* AuSn4, thin film exposing the (001) face, thickness of about 10 Å, with substitution of the outermost Sn by Sb: DFT (r2SCAN) vacuum work function 4.25 eV
* MgCu2TiO4 in C2/m: DFT (PBE) min. internuclear distance 1.840 Å
* TaWSSe3 in P3m1, trigonal, neutral V(Ta) defect, 24-atom supercell, referenced to the pure elements: PET-OMAD-S (machine-learned potential) (remark: doubtful: it includes the strain energy of another functional's geometry) defect formation enthalpy ΔHf 4.27 eV
* β-MoSi2, neutral Li(i) defect, simulation box of 27 atoms: AM05 theoretical energy separation between the highest filled and lowest empty states 0.000 eV
* Sc2AlN3 in Immm, orthorhombic: r2SCAN+D3(BJ) volume per atom 10.3 A^3/atom
* CaCdPb in P-62m, hexagonal, Sc(Ca) defect, doped with 16.7% scandium: DFT (PBEsol) cell parameter a 7.656 Å, unit-cell parameter c 4.705 Å, average nearest-neighbor distance at the 15-coordinate dopant site 3.555 Å, per-atom volume change ΔV/V0 -1.722 %
* SnGeSiN4 in P21/m, monoclinic, neutral Si(Ge) defect, 28-atom supercell, referenced to the pure elements: DFT (LDA) defect formation enthalpy ΔHf -2.45 eV
* Cu2GaAlO4 in P-3m1, trigonal, (11-20) slab, slab thickness = 7.4 Å: DFT (PBEsol) valence band maximum below the vacuum level 4.78 eV
* eta2-AlCu in C2/m, (100) surface, 8.9 Å film: DFT (r2SCAN) surface formation energy 1.50 J/m^2
* Sc5Al3N8 in P-6m2, hexagonal, neutral Al(Sc) defect (site 3 of 3), 48-atom supercell, referenced to the pure elements: DFT (PBEsol) defect formation enthalpy ΔHf 0.67 eV
* CdHg2Zn5S8 in Pm, monoclinic: PET-OMat-S (machine-learned potential) G_Hill 24.15 GPa, polycrystalline Young's modulus (Hill) 63.91 GPa, highest Gamma-point phonon wavenumber of the calculated cell 315.5 cm-1, mixing energy relative to Hg3Zn5S8 and Cd3Zn5S8 in the Pm structure -0.041 meV per atom, polycrystalline Poisson's ratio ν (Hill average) 0.324, longitudinal acoustic velocity (polycrystalline average) 4.275 km s⁻¹
* 2H beta-GaSe: r2SCAN+D4 (remark: doubtful) electron band mass 0.13 m_0; vs experiment: electron mass = 0.5 m_e (hexagonal, in the basal plane)
* InGa4As5 in Cm, monoclinic, neutral V(As) defect (site 2 of 5), 30-atom supercell, referenced to the pure elements: DFT (PBE) (remark: doubtful) defect formation enthalpy ΔHf 3.00 eV
* Mg2ZnSi3N6 in Cm, monoclinic: rev-vdW-DF2 (remark: doubtful: it includes the strain energy of another functional's geometry) enthalpy of formation -0.86 eV/atom
* CdZn2SSe2 in Cm, monoclinic, (010) slab, slab thickness = 4.1 Å: DFT (LDA) valence band maximum below the vacuum level 6.13 eV
* rock-salt TiN in Fm-3m, (110) surface, 13.4 Å film: DFT (PBE) electronic DOS in a window of about ±0.2 eV centered on the Fermi energy 0.413 states/eV per atom